Compound; Symmetry; Case; Method; Theoretical band gap E_g [eV]
La2PdIn2 intermetallic; #12; (001) surface, t_film = 11.3 Å; r²SCAN; 0.00
Sc5RhPd4 intermetallic; #123; -; HSE06; 0.00
Mg2Cd4S4TeSe; #8; -; LDA; 0.39
ZrNbS3Te; #8; -; r2SCAN+D3(BJ); 0.00